[binary-encounter-Bethe (BEB) theory on Hartree-Fock orbitals with an ωB97M-V threshold] gaseous Al(hfac), name: (hexafluoroacetylacetonato)aluminium (remark: not checked against measurements): σ_ion (total, electron impact, 70 eV) = 16.4 Å², σ_ion (total, electron impact, 100 eV) = 17.2 Å², σ_ion (total, electron impact, 200 eV) = 15.3 Å², σ_ion (total, electron impact, 500 eV) = 9.88 Å², σ_ion (total, electron impact, 1000 eV) = 6.25 Å²
[binary-encounter-Bethe (BEB) theory on Hartree-Fock orbitals with an ωB97M-V threshold] gaseous NbH3, name: niobium trihydride (remark: not checked against measurements; Hartree-Fock's electronic state may differ from DFT's; a structure keeps a stray imaginary mode): σ_ion (total, electron impact, 70 eV) = 7.27 Å², σ_ion (total, electron impact, 100 eV) = 6.80 Å², σ_ion (total, electron impact, 200 eV) = 5.16 Å², σ_ion (total, electron impact, 500 eV) = 2.94 Å², σ_ion (total, electron impact, 1000 eV) = 1.76 Å²
[binary-encounter-Bethe (BEB) theory on Hartree-Fock orbitals with an ωB97M-V threshold] gaseous MoCl4(OtBu), name: (tert-butoxo)tetrachloromolybdenum (remark: not checked against measurements; its ionization threshold is unsure; Hartree-Fock's electronic state may differ from DFT's): σ_ion (total, electron impact, 70 eV) = 26.7 Å², σ_ion (total, electron impact, 100 eV) = 26.2 Å², σ_ion (total, electron impact, 200 eV) = 20.9 Å², σ_ion (total, electron impact, 500 eV) = 12.3 Å², σ_ion (total, electron impact, 1000 eV) = 7.46 Å²
[binary-encounter-Bethe (BEB) theory on Hartree-Fock orbitals with an ωB97M-V threshold] gaseous RuCl2(CO)2, name: dicarbonyldichlororuthenium (remark: not checked against measurements; Hartree-Fock's electronic state may differ from DFT's): σ_ion (total, electron impact, 70 eV) = 15.4 Å², σ_ion (total, electron impact, 100 eV) = 15.3 Å², σ_ion (total, electron impact, 200 eV) = 12.6 Å², σ_ion (total, electron impact, 500 eV) = 7.62 Å², σ_ion (total, electron impact, 1000 eV) = 4.68 Å²
[binary-encounter-Bethe (BEB) theory on Hartree-Fock orbitals with an ωB97M-V threshold] gaseous BCl(PH3), name: chloro(phosphine)boron (remark: not checked against measurements; a ground state's spin is unsure): σ_ion (total, electron impact, 70 eV) = 10.1 Å², σ_ion (total, electron impact, 100 eV) = 9.44 Å², σ_ion (total, electron impact, 200 eV) = 7.09 Å², σ_ion (total, electron impact, 500 eV) = 3.98 Å², σ_ion (total, electron impact, 1000 eV) = 2.37 Å²
[binary-encounter-Bethe (BEB) theory on Hartree-Fock orbitals with an ωB97M-V threshold] gaseous TaPhF4, name: tetrafluoro(phenyl)tantalum (remark: not checked against measurements; Hartree-Fock's electronic state may differ from DFT's): σ_ion (total, electron impact, 70 eV) = 17.7 Å², σ_ion (total, electron impact, 100 eV) = 18.1 Å², σ_ion (total, electron impact, 200 eV) = 15.5 Å², σ_ion (total, electron impact, 500 eV) = 9.70 Å², σ_ion (total, electron impact, 1000 eV) = 6.05 Å²
[binary-encounter-Bethe (BEB) theory on Hartree-Fock orbitals with an ωB97M-V threshold] gaseous Ge(O)H, name: hydridooxogermanium (remark: not checked against measurements; its ionization threshold is unsure): σ_ion (total, electron impact, 70 eV) = 4.92 Å², σ_ion (total, electron impact, 100 eV) = 4.74 Å², σ_ion (total, electron impact, 200 eV) = 3.72 Å², σ_ion (total, electron impact, 500 eV) = 2.18 Å², σ_ion (total, electron impact, 1000 eV) = 1.32 Å²
[binary-encounter-Bethe (BEB) theory on Hartree-Fock orbitals with an ωB97M-V threshold] gaseous SiEt4, name: tetraethylsilane (remark: not checked against measurements): σ_ion (total, electron impact, 70 eV) = 25.9 Å², σ_ion (total, electron impact, 100 eV) = 25.0 Å², σ_ion (total, electron impact, 200 eV) = 19.5 Å², σ_ion (total, electron impact, 500 eV) = 11.3 Å², σ_ion (total, electron impact, 1000 eV) = 6.80 Å²
[binary-encounter-Bethe (BEB) theory on Hartree-Fock orbitals with an ωB97M-V threshold] gaseous TeCl(OEt), name: chloro(ethoxo)tellurium (remark: not checked against measurements): σ_ion (total, electron impact, 70 eV) = 14.3 Å², σ_ion (total, electron impact, 100 eV) = 13.8 Å², σ_ion (total, electron impact, 200 eV) = 10.8 Å², σ_ion (total, electron impact, 500 eV) = 6.28 Å², σ_ion (total, electron impact, 1000 eV) = 3.79 Å²
[binary-encounter-Bethe (BEB) theory on Hartree-Fock orbitals with an ωB97M-V threshold] gaseous AsH2(NEtMe), name: (ethylmethylamino)arsine (remark: not checked against measurements): σ_ion (total, electron impact, 70 eV) = 15.0 Å², σ_ion (total, electron impact, 100 eV) = 14.4 Å², σ_ion (total, electron impact, 200 eV) = 11.2 Å², σ_ion (total, electron impact, 500 eV) = 6.50 Å², σ_ion (total, electron impact, 1000 eV) = 3.91 Å²
[binary-encounter-Bethe (BEB) theory on Hartree-Fock orbitals with an ωB97M-V threshold] gaseous Ga(OEt), name: ethoxogallium (remark: not checked against measurements): σ_ion (total, electron impact, 70 eV) = 9.90 Å², σ_ion (total, electron impact, 100 eV) = 9.78 Å², σ_ion (total, electron impact, 200 eV) = 8.04 Å², σ_ion (total, electron impact, 500 eV) = 4.97 Å², σ_ion (total, electron impact, 1000 eV) = 3.11 Å²
[binary-encounter-Bethe (BEB) theory on Hartree-Fock orbitals with an ωB97M-V threshold] gaseous WHCl, name: chlorohydridotungsten (remark: not checked against measurements; Hartree-Fock's electronic state may differ from DFT's): σ_ion (total, electron impact, 70 eV) = 9.45 Å², σ_ion (total, electron impact, 100 eV) = 8.95 Å², σ_ion (total, electron impact, 200 eV) = 6.88 Å², σ_ion (total, electron impact, 500 eV) = 3.95 Å², σ_ion (total, electron impact, 1000 eV) = 2.38 Å²
[binary-encounter-Bethe (BEB) theory on Hartree-Fock orbitals with an ωB97M-V threshold] gaseous HfCp2F2, name: bis(cyclopentadienyl)difluorohafnium (remark: not checked against measurements; Hartree-Fock's electronic state may differ from DFT's): σ_ion (total, electron impact, 70 eV) = 25.2 Å², σ_ion (total, electron impact, 100 eV) = 25.1 Å², σ_ion (total, electron impact, 200 eV) = 20.6 Å², σ_ion (total, electron impact, 500 eV) = 12.4 Å², σ_ion (total, electron impact, 1000 eV) = 7.63 Å²
[binary-encounter-Bethe (BEB) theory on Hartree-Fock orbitals with an ωB97M-V threshold] gaseous SOCl, name: chlorooxosulfur (remark: not checked against measurements): σ_ion (total, electron impact, 70 eV) = 7.03 Å², σ_ion (total, electron impact, 100 eV) = 6.96 Å², σ_ion (total, electron impact, 200 eV) = 5.62 Å², σ_ion (total, electron impact, 500 eV) = 3.33 Å², σ_ion (total, electron impact, 1000 eV) = 2.03 Å²
[binary-encounter-Bethe (BEB) theory on Hartree-Fock orbitals with an ωB97M-V threshold] gaseous Zn(OEt), name: ethoxozinc (remark: not checked against measurements): σ_ion (total, electron impact, 70 eV) = 9.72 Å², σ_ion (total, electron impact, 100 eV) = 9.69 Å², σ_ion (total, electron impact, 200 eV) = 8.15 Å², σ_ion (total, electron impact, 500 eV) = 5.16 Å², σ_ion (total, electron impact, 1000 eV) = 3.26 Å²
[binary-encounter-Bethe (BEB) theory on Hartree-Fock orbitals with an ωB97M-V threshold] gaseous As(SiMe3)Cl2, name: dichloro(trimethylsilyl)arsine (remark: not checked against measurements): σ_ion (total, electron impact, 70 eV) = 21.5 Å², σ_ion (total, electron impact, 100 eV) = 20.5 Å², σ_ion (total, electron impact, 200 eV) = 15.8 Å², σ_ion (total, electron impact, 500 eV) = 8.99 Å², σ_ion (total, electron impact, 1000 eV) = 5.38 Å²
[binary-encounter-Bethe (BEB) theory on Hartree-Fock orbitals with an ωB97M-V threshold] gaseous FeCl2(CO), name: carbonyldichloroiron (remark: not checked against measurements; Hartree-Fock's electronic state may differ from DFT's): σ_ion (total, electron impact, 70 eV) = 11.7 Å², σ_ion (total, electron impact, 100 eV) = 11.6 Å², σ_ion (total, electron impact, 200 eV) = 9.48 Å², σ_ion (total, electron impact, 500 eV) = 5.79 Å², σ_ion (total, electron impact, 1000 eV) = 3.59 Å²
[binary-encounter-Bethe (BEB) theory on Hartree-Fock orbitals with an ωB97M-V threshold] gaseous Ru(OAc)2, name: bis(acetato)ruthenium (remark: not checked against measurements; Hartree-Fock's electronic state may differ from DFT's): σ_ion (total, electron impact, 70 eV) = 17.7 Å², σ_ion (total, electron impact, 100 eV) = 18.1 Å², σ_ion (total, electron impact, 200 eV) = 15.4 Å², σ_ion (total, electron impact, 500 eV) = 9.58 Å², σ_ion (total, electron impact, 1000 eV) = 5.94 Å²
[binary-encounter-Bethe (BEB) theory on Hartree-Fock orbitals with an ωB97M-V threshold] gaseous Os(OH)2, name: dihydroxoosmium (remark: not checked against measurements; its ionization threshold is unsure; Hartree-Fock's electronic state may differ from DFT's; a ground state's spin is unsure): σ_ion (total, electron impact, 70 eV) = 8.80 Å², σ_ion (total, electron impact, 100 eV) = 8.80 Å², σ_ion (total, electron impact, 200 eV) = 7.35 Å², σ_ion (total, electron impact, 500 eV) = 4.52 Å², σ_ion (total, electron impact, 1000 eV) = 2.80 Å²
[binary-encounter-Bethe (BEB) theory on Hartree-Fock orbitals with an ωB97M-V threshold] gaseous SbCl3(NH3), name: amminetrichloroantimony (remark: not checked against measurements): σ_ion (total, electron impact, 70 eV) = 16.4 Å², σ_ion (total, electron impact, 100 eV) = 15.7 Å², σ_ion (total, electron impact, 200 eV) = 12.1 Å², σ_ion (total, electron impact, 500 eV) = 6.89 Å², σ_ion (total, electron impact, 1000 eV) = 4.12 Å²
[binary-encounter-Bethe (BEB) theory on Hartree-Fock orbitals with an ωB97M-V threshold] gaseous RhCl(CO), name: carbonylchlororhodium (remark: not checked against measurements; Hartree-Fock's electronic state may differ from DFT's; a ground state's spin is unsure): σ_ion (total, electron impact, 70 eV) = 10.7 Å², σ_ion (total, electron impact, 100 eV) = 10.6 Å², σ_ion (total, electron impact, 200 eV) = 8.75 Å², σ_ion (total, electron impact, 500 eV) = 5.32 Å², σ_ion (total, electron impact, 1000 eV) = 3.27 Å²
[binary-encounter-Bethe (BEB) theory on Hartree-Fock orbitals with an ωB97M-V threshold] gaseous ZnMe2(NH3), name: amminedimethylzinc (remark: not checked against measurements): σ_ion (total, electron impact, 70 eV) = 12.4 Å², σ_ion (total, electron impact, 100 eV) = 12.1 Å², σ_ion (total, electron impact, 200 eV) = 9.92 Å², σ_ion (total, electron impact, 500 eV) = 6.11 Å², σ_ion (total, electron impact, 1000 eV) = 3.83 Å²